Simulation summary

## hydrogenated amorphous silicon carbide (SiC:H) with 42% H (modelled as Si40C44H60), reaction Si-C + H2 → Si-H + H-C of one molecule with one Si-C bond, at one 1.97 Å bond picked for a low transition state, with the attacked Si bonded to 3 C and 1 Si, and the leaving C to 2 H and 2 Si at angles of 103°, 110° and 130° to the bond
r2SCAN on r2SCAN+rVV10 geometries results
remark: the same calculation in r2SCAN+rVV10 missed its lab check on reaction energies; the glass is a bond-switching model
energy change on reaction, starting from the free gas and the gas-free glass (negative when favoured): -0.25 eV

## 180° domain wall on the (010) plane of Pca2_1 ZrO2, tetragonal distortion pattern preserved, polar layers offset by half a unit cell, strain perpendicular to the polar axis of -3% along a and 0% along b
LDA on r2SCAN+rVV10 geometries results
remark: not checked against measurements
DW energy: 156.1 mJ/m²
areal energy barrier for the whole domain wall to move by one step, oxygen not leaving its cation tetrahedron: 9.8 mJ/m²

## the gas-phase reaction Ru(CH2CHCH2)2(cod) → RuH(CH2CHCH2)(cod) + CH2CCH2, cod: 1,5-cyclooctadiene
ωB97M-V//PBE0-D3(BJ) results
remark: not checked against measurements
ΔH_r(T = 298 K): 226.5 kJ mol⁻¹

## gas-phase dissociative electron attachment e⁻ + Pd(hfac) → Pd + hfac⁻, hfac: hexafluoroacetylacetonato
B2GP-PLYP-D3(BJ)//ωB97X-D3(BJ) results
remark: not checked against measurements
0 K thermochemical limit for the reaction: -1.08 eV

## Cl substituting for Ni at the coincidence interface of NiAl(110) with Si-terminated 3C-SiC(111), most stable site, one solute atom per 1.16 nm², matched at 10:14 surface cells, rotated by 10.9°, SiC strained by 1.4% and -0.6%
r2SCAN meta-GGA results
remark: an idealized interface, with no sites tried inside the SiC
nearest Si neighbor distance of the Cl solute: 2.15 Å
nearest Al neighbor distance of the Cl solute: 2.26 Å
nearest Ni neighbor distance of the Cl solute: 2.39 Å
nearest C neighbor distance of the Cl solute: 2.91 Å
q_Bader of the Cl solute: -1.03 e
on-site moment of the Cl solute by Hirshfeld population analysis: 0.00 μB

## α-quartz SiO2, interstitial As (As_i)
DD-RSH-CAM results
remark: a lower state may be missing; the host's gap may be too wide; this method missed its lab check
ε(0/-) − E_v: 7.83 eV
E_c − ε(0/-): 3.10 eV

## H-passivated Si0.5Ge0.5(100)-2×1 (one H on every dimer atom) after an uptake of 0.8 HF/nm², recoil ejection of F from the surface, T = 0 K, cell area A = 1.22 nm², E_recoil = 8.212 eV, outward and ⊥ surface, F bound to 1 surface Si, height −0.76 Å relative to the topmost atom, single trajectory
r2SCAN molecular dynamics results
E_⊥(F) at t = 64.56 fs: 1.07 eV
E_⊥(F) at t = 81.06 fs: 0.93 eV

## SiGe (F-43m) with Sb on 3.12% of the Si sites (7.3×10²⁰ cm⁻³), ordered alloy, periodic array of neutral dopants, at the undoped r2SCAN lattice, no spin-orbit coupling
r2SCAN meta-GGA results
remark: not checked against measurements
height of the Fermi level above the conduction band bottom: 0.227 eV

## gas-phase dissociation TaCl3(NEtMe)⁺ → TaCl2(NEtMe) + Cl⁺
ωB97M-V//ωB97X-D3(BJ) results
remark: not checked against measurements; a ground state's spin is unsure; spin-contaminated
E_diss at 0 K: 11.15 eV

## an adlayer of chd on Ru(10-15), 1.35 nm² cell, chd: 1,3-cyclohexadiene
rev-vdW-DF2 results
eΦ at an adsorbate coverage of 0.7 per nm²: 4.37 eV
q_Bader per adsorbate (average, 0.7 nm⁻²): -0.26 e
eΦ at an adsorbate coverage of 1.5 per nm²: 3.96 eV
q_Bader per adsorbate (average, 1.5 nm⁻²): -0.30 e
eΦ at an adsorbate coverage of 3.0 per nm²: 3.82 eV
q_Bader per adsorbate (average, 3.0 nm⁻²): -0.43 e

## zinc-blende SiC (3C, F-43m) containing 7.6×10²⁰ Sb atoms/cm³ in place of 1.56% of the Si atoms, periodically doped with neutral impurities, r2SCAN cell parameters from before doping, excluding SOC
TASK on r2SCAN geometries results
remark: not checked against measurements
height of the Fermi level above the conduction band bottom: 0.447 eV

## the reaction SiBr2Cl* → SiBrCl* + Br* on Si-terminated C54-TiSi2(111)
rev-vdW-DF2 results
remark: this method missed its lab check
forward activation barrier from the adsorbed reactant: 0.12 eV

## wurtzite-type Al0.67Sc0.33N containing O at 6.25% of anion sites and charge-balancing cation vacancies at 2.08% of cation sites, 0 GPa, one Al31Sc16N45O3 quasirandom supercell, spatially uniform +P to −P switching through P6_3/mmc
r2SCAN+rVV10 results
remark: this method missed its lab check; real films switch at far lower fields
forward intrinsic coercive field (maximum-slope estimate from the switching path): 13.2 MV/cm
intrinsic coercive field from the maximum slope of the switching path, backward: 12.9 MV/cm

## amorphous Si3N4 with 4.3 NH2 and 4.3 NH per nm², reaction N-H* + Ti(NMe2)4 → N-Ti(NMe2)3* + HNMe2 (Ti(NMe2)4 = tetrakis(dimethylamido)titanium) at a full inhibitor layer of acetic acid (bound by AcOH + NH2* → C2H3O2* + NH3; 4.3 per nm²), less one molecule per cell,, 1.16 nm² cell
r2SCAN+rVV10 results
remark: not checked against measurements; its edge-sharing tetrahedra may be unusually reactive; one patch of a glass that a learned potential made; the slab has a lower form
reaction energy to the adsorbed products, relative to the separated reactants: -0.42 eV
ΔE, separated reactants → separated products: -0.72 eV

## TiF4 adsorbed on Si/Ti-terminated Ti5Si3(0001)
detailed balance with unit sticking on rev-vdW-DF2 results
remark: this method missed its lab check on binding energies; the program warned about an electronic state
lg(k_des/s⁻¹) at T = 200 °C: -8.2
lg(k_des/s⁻¹) at T = 300 °C: -3.8
lg(k_des/s⁻¹) at T = 400 °C: -0.8

## [MoCl2(OH)4]²⁻ anion in water, octahedral coordination, spin triplet
ωB97M-V/SMD//B3LYP-D4 with no outer waters results
IAO charge on Mo: 1.54 e
average net charge per Cl ligand from IAO population analysis: -0.63 e
⟨q_IAO⟩ of the OH ligands: -0.57 e
IAO charge on the most positive H: 0.371 e
spin population on Mo: 1.90